DFT-PBEsol run on AlBP2(11-20) [No. 156], slab thickness = 7.0 Å finished: valence band maximum below the vacuum level = 5.2 eV
SevenNet-0 (machine-learned potential) run on Al4SeS3 [P3m1], Cl substituting for Se, 1 in 4 (remark: doubtful: it includes the strain energy of another functional's geometry) finished: substitution energy E_sub = -0.8 eV
DFT-PBE run on MoC, slab model of the (11-20) surface, t ≈ 7 Å, outermost C atoms replaced with P finished: average distance from each atom to its closest neighbor = 2.219 Å, distance between the outermost atomic planes = 6.614 Å, distance from a substituted site to the nearest host atom in the film = 2.448 Å
DFT (LDA) run on Ni [Fm-3m], (001) surface, 5.2 Å film (remark: doubtful: it includes the strain energy of another functional's geometry) finished: γ_surf = 2.9 J/m² [experiment: Ni (Fm-3m): mean surface energy 1.86 J/m²]
DFT-PBEsol run on CuZnO2, slab model of the (110) surface, film thickness ca. 8 Å, Miller indices {110} in the underlying tetragonal lattice, Mg substitution at the outermost Cu positions finished: valence band maximum below the vacuum level = 4.5 eV
DFT-PBE run on β-Sn [I41/amd], (001) surface, 11.3 Å film finished: average distance from each atom to its closest neighbor = 3.014 Å, vertical distance between the film's topmost and bottommost nuclei = 9.527 Å, shortest nearest-neighbor distance = 2.979 Å
HSE06@PBE run on HfSiC2 [No. 186] finished: computed direct band gap = 1.845 eV
PBE+D3 run on zincblende CdS(110), slab thickness = 6.2 Å (remark: doubtful: it includes the strain energy of another functional's geometry) finished: γ_surf = 0.6 J/m²
DFT-PBE run on A15 Ta3Sn, titanium substituting for tantalum (Ti_Ta), 1-in-24 replacement (remark: doubtful) finished: mean density of states in a window of roughly ±0.4 eV centred on EF = 0.961 states/eV per atom
LAK run on Te-I(0001), slab thickness = 4.0 Å finished: E_vac − EF = 4.1 eV [experiment: Te (P3121): work function 4.7 eV (contact potential)]
PBE+D3(BJ) run on SnSeTe [No. 156], 2D sheet, 2 ML finished: average distance from each atom to its closest neighbor = 2.827 Å, distance between the outermost atomic planes = 9.581 Å, mean layer spacing = 6.175 Å
revPBE run on Ti3CN2 [No. 164] finished: mean density of states in a window of roughly ±0.4 eV centred on EF = 0.380 states/eV per atom